Computed values

1. PaCu2As2 (C2/m): r²SCAN+rVV10 largest atomic moment 0.79 μB, magnetisation 0.12 T, size of the spin polarisation at Fermi level 90 %, lead of parallel spins over the best other order 7 meV per magnetic atom
2. MgV2F12 (R-3): r²SCAN+U+rVV10 computed band gap 3.68 eV
3. (111)-oriented Ta4FeSi surface (#124): DFT (r2SCAN) surface energy 2.83 J/m²
4. K3V(O2)4 (#121): DFT (r2SCAN) density 2.88 g/cm³, energy above competing phases 159 meV/atom, cohesive energy 3.93 eV/atom
5. Ca20PbHgSn6As6Se18 (#162): r²SCAN+rVV10 net moment 0.00 μB per atom
6. CsRh4Pd6Zn4As4 (#65): r²SCAN+rVV10 energy of formation -0.52 eV per atom
7. Ir2SnAs4Te (Pnnm), (010) surface: DFT (r2SCAN) surface energy 0.78 J/m²
8. (11-22)-oriented ArHgXe34 surface (#187): r²SCAN+rVV10 surface energy 0.07 J/m²
9. (221)-oriented B2 NiAl surface, spin-unpolarized: DFT (r2SCAN) surface energy 2.12 J/m²
10. Sc2Zr3N6 (#12), neutral N vacancy defect: DFT (r2SCAN) change of the net moment by a vacancy 0.00 μB
11. Mg9S8Cl14 (P-1): DFT (r2SCAN) volume 26.1 Å³ per atom
12. Hf2Ta4Rh5Ir2Sb7 (P1), interstitial He: DFT (r2SCAN) change of the cell's net moment with one He atom added 0.00 μB
13. Cu3BS3 (#62), P replacing S: the study of a defect (r²SCAN+rVV10, against HSE06's band edges) defect's formation energy in mid-gap, under the growth that favours it 0.94 eV
14. Ti4C3Bi (#194): DFT (r2SCAN) computed band gap 0.00 eV
15. (01-18)-oriented Y3N2H3 surface (#166): DFT (r2SCAN) surface energy 1.09 J/m²
16. Sc5Zr2Ta3Os10 (I4/mmm), (114) surface: DFT (r2SCAN) surface energy 3.10 J/m²